Simulation summary

Crystal; Case; Functional; Remark; Result
Si(100)-(2×1):F with one F per dimer atom; "etch step Cl2(g) → Cl (on a further Si) + Cl (on a further Si), with the surface's Si-Si parted (the first reaction of Cl2 near the Si-Si back bond of (*Si)SiF3; once the site has reacted with 2 F2), 1.18 nm² cell"; r2SCAN+rVV10; -; "Δμ⊥ per cell (initial surface → TS, outward positive) 0.03 e Å; μ⊥(products adsorbed) − μ⊥(initial surface) per cell, positive toward the vacuum 0.13 e Å"
bare W(110) surface; O atom (bonded to 3 W of the surface) of reacted MoOCl4 (split into Cl2Mo (on W), O (on W) and 2 × Cl (on W)), coverage 0.88 per nm²; PBEsol ΔSCF on r2SCAN+rVV10 geometries; "not checked against measurements; other products may be lower"; O 1s core-level shift (CLS) from O bound to Mo in gas-phase MoOCl₄ after conversion to the vacuum scale by adding the adsorbate-free surface's work function -3.40 eV
In-Ga-O in the amorphous phase (In:Ga at. ratio 1:1); "O atom (bonded to 2 In and 1 Ga; 2.92 Å from the defect) at an O vacancy holding one H (charge -1; as H on metal; the missing O was bonded to 4 In; nearest metals In at 2.1 Å, In at 2.3 Å, In at 2.3 Å, In at 2.6 Å and Ga at 3.1 Å)"; LAK on r2SCAN geometries; "such values missed their lab check; a learned potential made the glass; it may ionize in a larger cell; metals trap two of the electrons, and in HSE06 such forms are almost never as stable as charge +1; the sign means little, as η is near 1"; electric quadrupole coupling constant C_Q of the O-17 nucleus -3.07 MHz
reaction Ru(EtCp)(dmpd)* → Ru(CH3C(CH)CHC(CH2)CH3)(EtCp)* + H* on Ru(0001) precovered with 0.6 (EtCp) per nm²; 1.59 nm² cell, dmpd: 2,4-dimethylpentadienyl; harmonic transition-state theory on optB88-vdW//rev-vdW-DF2; "the same calculation in rev-vdW-DF2 missed its lab check on clean surfaces' barriers; may be too fast, as any rise to the separated fragments isn't counted"; "200 °C forward rate constant, log10(k/s⁻¹) 9.3; 300 °C forward rate constant, log10(k/s⁻¹) 9.9; 400 °C forward rate constant, log10(k/s⁻¹) 10.3"